First-principles data

Crystal & Space group & Case & Method & Volume [Å³/atom] \\
\hline
Mo2 Pd1 Ti3 & P4/mmm & - & PET-MAD-S 1.6 (machine-learned potential) & 16 \\
C1 Mo1 N2 Nb2 & I4/mmm & - & MACE-MPA-0 (machine-learned potential) & 11 \\
As1 Cd1 Ge1 Sb1 & Cc & biaxial ε$_∥$ = +2%, (100) plane & PBEsol & 29 \\
Al1 Ge1 P1 & P3m1 & - & r²SCAN & 21 \\